| compound | space group | system | theory | E$_g$ used (HSE06+SOC) [eV] |
|---|---|---|---|---|
| MgSnP2 | I-42d | - | r2SCAN's bands fitted to HSE06's (with spin-orbit coupling) | 2.09 |
| Ga2 Ge1 Se1 | I$\bar{4}$2d | - | r2SCAN's bands fitted to HSE06's (with spin-orbit coupling) | 1.22 |
| Mg3 S1 Se2 | Cc | - | r2SCAN's bands fitted to HSE06's (with spin-orbit coupling) | 3.70 |
| C1 Se1 Y2 | P6$_3$/mmc | temperature: 600, bands: hse06, carriers: electrons, doping: 19 | r2SCAN's bands fitted to HSE06's (with spin-orbit coupling) | 0.43 |
| Se2 Te1 Y2 | Immm | - | r2SCAN's bands fitted to HSE06's (with spin-orbit coupling) | 1.76 |
| Cd2 Mg1 S1 Se2 | Cmc2$_1$ | - | r2SCAN's bands fitted to HSE06's (with spin-orbit coupling) | 2.31 |
| InAlSb2 | I-42d | - | r2SCAN's bands fitted to HSE06's (with spin-orbit coupling) | 1.08 |
| In1 S3 Sc1 | Cmc2$_1$ | - | r2SCAN's bands fitted to HSE06's (with spin-orbit coupling) | 2.67 |
| Cd1 Mg2 O3 | P$\bar{3}$m1 | - | r2SCAN's bands fitted to HSE06's (with spin-orbit coupling) | 3.64 |
| La2 O5 Sr2 | C2/c | temperature: 600, bands: hse06, carriers: electrons, doping: 19 | r2SCAN's bands fitted to HSE06's (with spin-orbit coupling) | 4.51 |
| wolframite-type MgWO$_4$ | - | - | r2SCAN's bands fitted to HSE06's (with spin-orbit coupling) | 4.94 |
| olivine-type Mg2SiS4 | Pnma | - | r2SCAN's bands fitted to HSE06's (with spin-orbit coupling) | 4.03 |
| Cd1 Mg2 S5 Zn2 | I$\bar{4}$m2 | - | r2SCAN's bands fitted to HSE06's (with spin-orbit coupling) | 3.40 |
| chalcopyrite LiInSe$_2$ | I$\bar{4}$2d | - | r2SCAN's bands fitted to HSE06's (with spin-orbit coupling) | 2.46 |
| CdZn4Se5 | I-4m2 | - | r2SCAN's bands fitted to HSE06's (with spin-orbit coupling) | 2.04 |
| Se4 Si1 Zn2 | I$\bar{4}$2m | - | r2SCAN's bands fitted to HSE06's (with spin-orbit coupling) | 3.18 |